Calculated properties

Within PBE+D3(BJ), a 2D slab of InSbSe2Te (bilayer, parallel stacking, Te above subsurface Se) is found to have an a of 4.066 Å, an average nearest-neighbor distance of 2.845 Å, a height difference Δz between the highest and lowest atoms of 16.22 Å and a spacing d between monolayer centers in the bilayer of 9.507 Å.